Calculated properties

Q: What does rev-vdW-DF2 give for triclinic As2S3 in P-1 (uniaxial strain ∥ [010]: +1.5%)?
A: The direction-averaged hole mass mh (harmonic mean) is 1.342 mₑ, the ΔE vs. the undeformed cell is 0.241 meV per atom and the uniaxial stress σ (positive in tension) is 0.154 GPa.

Q: What does rVV10 give for monoclinic C16H28CuN2O2 in C2/c (remark: doubtful)?
A: The direction-averaged hole mass mh (harmonic mean) is 5.049 mₑ.

Q: What does PBEsol give for monoclinic GaAgSe2O8 in C2/m (uniaxial strain ∥ [001]: +3.6%) (remark: doubtful: two programs disagree under PBEsol)?
A: The direction-averaged hole mass mh (harmonic mean) is 3.370 mₑ.

Q: What does LDA give for rhombohedral Bi2Sb2STe5 in R3m (uniaxial strain ∥ [11-20]: +2%)?
A: The direction-averaged hole mass mh (harmonic mean) is 0.210 mₑ.